Calculated properties

PET-OMat-S (machine-learned potential) run on CoAl5 (space group P4/mmm) finished: lowest zone-centre optic mode frequency (negative when imaginary) = 54.57 cm⁻¹